Simulation summary

hexagonal niobium tungsten telluride (NbWTe4) (No. 187), -3% biaxial strain in (0001), no Poisson relaxation | PBEsol | density of states within about 0.2 eV of the Fermi level 0.710 states/eV per atom